Computed values

compound	space group	system	theory	remark	result
Al6As5P	Cm	-	HSE06@PBE	-	calculated smallest direct gap 2.388 eV
ordered Al0.5Ga0.5F3	#148	-	PBE0	doubtful: it includes the strain energy of another functional's geometry	energy of mixing from GaF3 and AlF3 in the R-3c structure 3.565 meV/atom
CoSO	#156	-	PBE+U	-	net magnetic moment 0.34 μB/atom
AlInS3(11-20) surface	#161	film 9.4 angstroms in thickness	PBEsol	-	mean distance to the nearest neighbour 2.344 Å; distance between the film's outermost nuclei 9.285 Å; shortest distance between two atoms 2.259 Å
ordered Al0.25In0.75Se	#1	freestanding sheet, 2-layer stack	PBE0@PBE	doubtful	electron affinity 3.28 eV
rutile CoF2(100) surface	-	film 6.9 angstroms in thickness	PBEsol	doubtful	calculated band gap 0.00 eV
CuSrP	#194	-	PBE	-	density of states within about 0.4 eV of the Fermi level 0.129 states/eV per atom
Zn2Al3	-	(010) film, about 14 Å thick ({110} on the underlying cubic axes), with In for the outermost Al	PBEsol+D3(BJ)	-	work function 4.02 eV